Calculated properties

## 4H-SiC:In (P63mc, [In] = 1.0×10²¹ cm⁻³, 2.08% of C sites), neutral dopants periodically arranged on hexagonal sites (4 Si neighbors, symmetry 3m), undoped lattice constants from r2SCAN, SOC omitted
r²SCAN results
remark: not checked against measurements; another form is close in energy, and other methods may prefer it
calculated mean energy of the lowest minority-spin In p level in the gap (above the valence band edge): 1.29 eV
calculated bottom of the lowest minority-spin In p level in the gap (above the valence band edge): 1.23 eV
calculated top of the lowest minority-spin In p level in the gap (above the valence band edge): 1.32 eV
filling of the lowest minority-spin In p level in the gap: 100 %
share on In of the lowest minority-spin In p level in the gap: 30 %